Simulation summary

The (001) surface of LaSbSe4 (P21/m) was studied in r2SCAN+D4, where its workfunction equals 5.17 eV. The (010) surface of HfW2O6 (P21/c) was studied in r²SCAN, where its workfunction equals 4.42 eV. Within r²SCAN, the (1 0 0) face of Pb4Rh6O19 (#197) is found to have a workfunction of 5.59 eV. The (210) surface of MoB (Pnma) was studied in r²SCAN, where its workfunction equals 4.79 eV. Within r²SCAN, the (1 2 -2) face of TiPd4Zn3 (#11) is found to have a workfunction of 4.68 eV. Within GGA-PBEsol, the (11-20) face of Zr5CSb3 (#193) is found to have a workfunction of 4.17 eV. Within r²SCAN, the (100) surface of Sc2Rh3Ga9 (C2/c) is found to have a workfunction of 4.61 eV. The (100) surface of Ta3Re4Al (I4/mmm) was studied in r²SCAN, where its workfunction equals 4.84 eV.